Simulation summary

crystal  symmetry  system  functional  remark  magnetic moment of the lead atom on the lattice site closest to the fault [Bohr magnetons]  m_Pb away from the fault (bulk-like site) [Bohr magnetons]
Ti  P6_3/mmc  Pb substituting for Ti at the unstable stacking fault for 1/3[-12-10] slip on (10-10)  r²SCAN  this method probably overstates the magnetism  0.02  0.00